HSE06-D3(BJ)//r2SCAN+rVV10 with a CCSD(T) cluster correction gives the etch step (*O)3ZrF + HCl(g) → (*O)2ZrClF···*OH (HCl adding across the Zr-O back bond; Zr in place of the reacting Si atom) on OH-terminated SiO₂(101) (α-cristobalite, single silanols, 4.9 OH nm⁻²) (1.63 nm² cell) (remark: r2SCAN+rVV10 missed its lab check on barriers) an ETS (relative to separated reactants) of -0.12 eV and an energy barrier for the reverse reaction of 0.54 eV. r2SCAN+rVV10 gives the reaction O-H* + Ru(EtCp)2 → O-Ru(EtCp)* + EtCpH (Ru(EtCp)2 = bis(ethylcyclopentadienyl)ruthenium) at a full inhibitor layer of trimethoxy(propyl)silane (bound by Si(nPr)(OMe)3 + H* → SiC5H13O2* + CH4O; 2.5 per nm²), less one molecule per cell, on a-HfO₂ slab with 6.7 surface OH per nm² (1.19 nm² cell) (remark: not checked against measurements; a surface atom is drawn up, over an unknown barrier; an unconfirmed saddle; one patch of a glass that a learned potential made) an apparent activation energy relative to the separated reactants of 2.27 eV, an activation barrier from the adsorbed state of 3.29 eV and a ΔETS, inhibited minus uninhibited surface, each at its best site of 1.60 eV.